DFT results

According to r2SCAN+rVV10, the H2O2/m-HfO2(-111) adsorption system, fluorinated surface with 18.3 fluorine atoms/nm² (molecular adsorption, coverage 0.76 nm⁻²) (remark: the surface is metastable, as it has a lower form; a bond of the surface opens) has a shortest bond from adsorbate O to surface Hf of 2.33 Å, a shortest hydrogen bond (O-H···F, from the adsorbate's H to the acceptor) of 1.59 Å, a largest change in O-H bond length on adsorption of 0.028 Å and a largest change in O-O bond length on adsorption of -0.002 Å.